PtCuZn3Sn2 (P63/mmc) by DFT-PBEsol → density of states within about 0.4 eV of the Fermi level 0.267 states/eV per atom
Sr3TiAl2O9 (P-3m1) by SG4 → density of states within about 0.4 eV of the Fermi level 0.566 states/eV per atom
Zr4NiGa (I422), Mn substituting for Ni, 1 in 4 by v2-sregTM → density of states within about 0.4 eV of the Fermi level 1.124 states/eV per atom, spin polarisation near the Fermi level -2.34 %, net spin moment of the cell 1.658 μB, largest spin moment on one atom 2.241 μB
Sc2Rh5B2Ge (P4/mbm) by HSEsol → density of states within about 0.4 eV of the Fermi level 0.168 states/eV per atom
Nb5WC3N3 (P3m1), neutral vacant N site (site 1 of 3), 48-atom cell by mBEEF → density of states within about 0.4 eV of the Fermi level 0.357 states/eV per atom
Hf2Ti2GeSi7 (C2), Al substituting for Ge, 1 in 4 by DFT-r2SCAN → density of states within about 0.4 eV of the Fermi level 0.329 states/eV per atom
Sc3PtAu2In3 (P31m) by DFT-PBEsol → density of states within about 0.4 eV of the Fermi level 0.466 states/eV per atom
Ca2Rh4InSb3 (C222), Sb-site Pb (4-fold site), 1 in 9 by AM05 → density of states within about 0.4 eV of the Fermi level 0.611 states/eV per atom
Ti4AgIn3 (Fmmm) by DFT-r2SCAN → density of states within about 0.4 eV of the Fermi level 0.955 states/eV per atom
AgCu7 (Fmmm), Li substituting for Ag, 1 in 4 by DFT (LDA) → density of states within about 0.4 eV of the Fermi level 0.290 states/eV per atom
Mg3VRh4 (P4/mmm), neutral Mg vacancy (8-fold site), 32-atom cell by N12 → density of states within about 0.4 eV of the Fermi level 0.938 states/eV per atom, spin polarisation near the Fermi level 7.47 %, net spin moment of the cell 1.062 μB, largest spin moment on one atom 0.247 μB
MgLaPtGe2 (I-4m2) by DFT-HSE06 → density of states within about 0.4 eV of the Fermi level 0.203 states/eV per atom
HfZr3Sb2As2 (P3m1), Bi substituting for As (next to 6 Zr), 1 in 8 by DFT (LDA) → density of states within about 0.4 eV of the Fermi level 0.359 states/eV per atom
Au4Ag7 (P-6m2), neutral Au-on-Ag antisite (11-fold site), 33-atom cell by DFT-HSE06 → density of states within about 0.4 eV of the Fermi level 0.236 states/eV per atom
Sc4GeS2 (P21/m), neutral vacant Ge site, 28-atom cell by DFT-HSE06 → density of states within about 0.4 eV of the Fermi level 0.481 states/eV per atom
4H-niobium(IV) selenide (P-6m2), Nb-site Na (site 1 of 3), 1 in 16 by rev-vdW-DF2 (remark: doubtful: the cells may differ in a second way, such as a distortion that only some of them made, so their differences needn't come from the stated change) → density of states within about 0.4 eV of the Fermi level 0.659 states/eV per atom
ZrTiZnGa (I-4m2), Zr-site vanadium, 1 in 8 by DFT-r2SCAN → density of states within about 0.4 eV of the Fermi level 0.719 states/eV per atom
Zr3Ti3GeSi2 (P-62m) by DFT-PBEsol → density of states within about 0.4 eV of the Fermi level 0.750 states/eV per atom
LuCu2O4 (I41/a), neutral O vacancy, 28-atom cell by DFT-HSE06 → density of states within about 0.4 eV of the Fermi level 0.038 states/eV per atom, spin polarisation near the Fermi level 15.37 %, net spin moment of the cell 6 μB, largest spin moment on one atom 0.714 μB
Pd4NiCuSn2 (Pmmm), Ni-site Ag, 1 in 4 by MS1 → density of states within about 0.4 eV of the Fermi level 0.414 states/eV per atom
Ag8Al3 (C2/m) by MS1 → density of states within about 0.4 eV of the Fermi level 0.259 states/eV per atom
Pt5Ag3 (Amm2) by DFT-r2SCAN → density of states within about 0.4 eV of the Fermi level 0.706 states/eV per atom
Na2AgPbCl6 (R3), Na-site Mg (site 1 of 2), 1 in 8 by DFT-r2SCAN → density of states within about 0.4 eV of the Fermi level 0.315 states/eV per atom
In5GaAs2Sb4 (Pm), neutral As-on-Sb antisite (site 1 of 4), 24-atom cell by DFT-r2SCAN → density of states within about 0.4 eV of the Fermi level 0.457 states/eV per atom